Calculated properties

At the PET-OMat-S (machine-learned potential) level, Ti6Mo3WRh2 (space group I4mm) shows an isotropic shear modulus μ (Hill approximation) of 39.85 GPa, a Young's modulus E in the Hill approximation of 111.2 GPa, a highest Gamma-point phonon wavenumber of the calculated cell of 282.4 1/cm, an energy of mixing ΔE_mix (reference states: Ti3Mo2Rh and Ti3W2Rh, both in space group P4/mmm) of -0.287 meV/atom, a polycrystalline Poisson's ratio ν (Hill average) of 0.395 and a longitudinal sound speed in the polycrystalline material of 5.169 km s⁻¹. At the SevenNet-0 (machine-learned potential) level, Cu2GeS2Se (space group Imm2) shows an isotropic shear modulus μ (Hill approximation) of 19.31 GPa, a Young's modulus E in the Hill approximation of 52.83 GPa, a polycrystalline Poisson's ratio ν (Hill average) of 0.368, a longitudinal sound speed in the polycrystalline material of 4.406 km s⁻¹, a polycrystalline transverse sound velocity of 2.013 km s⁻¹ and an elastic Debye temperature θD of 249.2 K. According to SevenNet-l3i5 (machine-learned potential), NaCoNi2O6 (space group C2/m) has an isotropic shear modulus μ (Hill approximation) of 24.10 GPa, a Young's modulus E in the Hill approximation of 61.47 GPa, a polycrystalline Poisson's ratio ν (Hill average) of 0.275, a longitudinal sound speed in the polycrystalline material of 4.297 km s⁻¹, a polycrystalline transverse sound velocity of 2.392 km s⁻¹ and an elastic Debye temperature θD of 349.9 K. At the PET-OMat-S (machine-learned potential) level, Pt5PdCo6 (space group Immm) shows an isotropic shear modulus μ (Hill approximation) of 95.77 GPa, a Young's modulus E in the Hill approximation of 237.6 GPa, a highest Gamma-point phonon wavenumber of the calculated cell of 233.9 1/cm, a polycrystalline Poisson's ratio ν (Hill average) of 0.241, a longitudinal sound speed in the polycrystalline material of 4.351 km s⁻¹ and a polycrystalline transverse sound velocity of 2.543 km s⁻¹. According to PET-OMAD-S (machine-learned potential), Sc5AlN6 (space group Cmmm) has an isotropic shear modulus μ (Hill approximation) of 164.8 GPa, a Young's modulus E in the Hill approximation of 389.8 GPa, a polycrystalline Poisson's ratio ν (Hill average) of 0.183, a longitudinal sound speed in the polycrystalline material of 9.905 km s⁻¹, a polycrystalline transverse sound velocity of 6.169 km s⁻¹ and an elastic Debye temperature θD of 917.5 K. At the SevenNet-0 (machine-learned potential) level, La2Zn2AsSbO2 (space group P4mm) shows an isotropic shear modulus μ (Hill approximation) of 24.18 GPa, a Young's modulus E in the Hill approximation of 63.80 GPa, a C11 of 111.8 GPa, a C12 of 46.89 GPa, a C13 of 40.00 GPa and a C33 of 69.42 GPa. According to PET-OMat-S (machine-learned potential), Co4Ni5Pt (space group Amm2) has an isotropic shear modulus μ (Hill approximation) of 94.62 GPa, a Young's modulus E in the Hill approximation of 243.9 GPa, a highest Gamma-point phonon wavenumber of the calculated cell of 265.9 1/cm, an energy of mixing ΔE_mix (reference states: Co2Pt3 and Co2Ni3, both in space group I4/mmm) of -5.305 meV/atom, a polycrystalline Poisson's ratio ν (Hill average) of 0.289 and a longitudinal sound speed in the polycrystalline material of 5.487 km s⁻¹. According to PET-OMat-S (machine-learned potential), Y2Zr2N3 (space group C2/m) has an isotropic shear modulus μ (Hill approximation) of 91.96 GPa, a Young's modulus E in the Hill approximation of 227.0 GPa and a polycrystalline Poisson's ratio ν (Hill average) of 0.234. According to r2SCAN meta-GGA, chalcopyrite BeSiAs2 (space group I-42d) has an isotropic shear modulus μ (Hill approximation) of 63.95 GPa, a Young's modulus E in the Hill approximation of 152.9 GPa, a C11 of 146.8 GPa, a C12 of 51.56 GPa, a C13 of 52.11 GPa and a C33 of 149.3 GPa. At the vdW-DF-cx level, CsRbH2Br4 (space group I422) shows an isotropic shear modulus μ (Hill approximation) of 4.79 GPa, a Young's modulus E in the Hill approximation of 12.75 GPa, a C11 of 20.10 GPa, a C12 of 11.92 GPa, a C13 of 8.33 GPa and a C33 of 16.80 GPa. According to PET-OMat-S (machine-learned potential), Cs4PdPtNi2H12 (space group C2/m) has an isotropic shear modulus μ (Hill approximation) of 11.27 GPa, a Young's modulus E in the Hill approximation of 29.11 GPa, a highest Gamma-point phonon wavenumber of the calculated cell of 1533 1/cm, an energy of mixing ΔE_mix (reference states: Cs2PdNiH6 and Cs2PtNiH6, both in space group P-3m1) of 3.518 meV/atom, a polycrystalline Poisson's ratio ν (Hill average) of 0.292 and a longitudinal sound speed in the polycrystalline material of 2.882 km s⁻¹. According to r2SCAN meta-GGA, Li4MgZnCd2As4 (space group I-42m) has an isotropic shear modulus μ (Hill approximation) of 37.96 GPa, a Young's modulus E in the Hill approximation of 92.13 GPa, a highest Gamma-point phonon wavenumber of the calculated cell of 357.1 1/cm, an energy of mixing ΔE_mix (reference states: Li2MgCdAs2 and Li2ZnCdAs2, both in space group P-4m2) of 1.968 meV/atom, a polycrystalline Poisson's ratio ν (Hill average) of 0.213 and a longitudinal sound speed in the polycrystalline material of 4.784 km s⁻¹.